{"compound": "conversion of MoF6* and H* into MoF5* and HF* over the silicon-terminated (10-11) facet of hexagonal MoSi2", "method": "harmonic transition-state theory on RPBE//rev-vdW-DF2", "remark": "the surface itself rearranges; only an estimate, as no saddle converged", "lg(kf/s⁻¹) at 200 °C, site-normalised, unit coverages": 3.1, "lg(kf/s⁻¹) at 300 °C, site-normalised, unit coverages": 4.9, "lg(kf/s⁻¹) at 400 °C, site-normalised, unit coverages": 6.2, "log10 of the site-normalized backward rate constant in s⁻¹ at unit coverages, 300 °C": 11.5}
{"compound": "gas-phase ion-pair formation e⁻ + SnH(NMe2) → Sn(NMe2)⁺ + H⁻ + e⁻", "method": "B2GP-PLYP-D3(BJ)//ωB97X-D3(BJ)", "remark": "not checked against measurements", "Eth (thermochemical, 0 K) [eV]": 8.36}
{"compound": "gas-phase formation of Rh(C2H5)(acac)I(CO) from Rh(acac)(CO) and CH3CH2I via oxidative addition", "system": "acac: acetylacetonate", "method": "transition-state theory with Eckart tunneling on PBE0-D3(BJ)//ωB97X-D3(BJ)", "remark": "the same calculation in ωB97M-V missed its lab check on rates; overstated, as the saddle lies below the reactants; may be far slower at low pressure; backside and radical paths weren't searched", "log₁₀ of the second-order rate constant (cm³ molecule⁻¹ s⁻¹) in the infinite-pressure limit at 100 °C": -10.4, "log₁₀ of the second-order rate constant (cm³ molecule⁻¹ s⁻¹) in the infinite-pressure limit at 200 °C": -11.4, "log₁₀ of the second-order rate constant (cm³ molecule⁻¹ s⁻¹) in the infinite-pressure limit at 300 °C": -12.1, "log₁₀ of the second-order rate constant (cm³ molecule⁻¹ s⁻¹) in the infinite-pressure limit at 400 °C": -12.6}
{"compound": "clean In2O3(111) slab with the bixbyite structure", "system": "reaction In* + 3 HCl(g) + PMe3(g) → In vacancy holding 3 H + InCl3(PMe3)(g) at a top In atom (originally bonded to 5 O), cell area 1.78 nm²", "method": "RPBE//r2SCAN+rVV10", "remark": "not checked against measurements; the last uptake includes an O atom's return to its site", "ΔE_overall per atom removed [eV]": -2.64}